Simulation summary

Crystal, System, Theory, Remark, ETS relative to neutral site + NH3(g) [eV]
regular Si-O bond near the interface of SiO2 on Si(001), "0.7 Å into the amorphous SiO2 from interface 1, total charge 0, reaction: Si-O + NH3 → Si-NH2 + H-O", r2SCAN+rVV10, "one path at one site in one model; the bonds that change differ from those named; more than one step, with one saddle converged; not checked against measurements", 1.67